Calculated properties

SnCdSTe (space group Pmmn) was studied in PBEsol, where its volume equals 25 Å^3/atom.
Within r²SCAN, Sc2CoSiGe (space group C2/m) is found to have a volume of 16 Å^3/atom.
Y5SnS4 (space group I4/m) was studied in MACE-MPA-0 (machine-learned potential), where its volume equals 23 Å^3/atom.
Within PBEsol, orthorhombic Cu₂GaBSe₂S₂ (space group Ama2, #40) is found to have a volume of 18 Å^3/atom.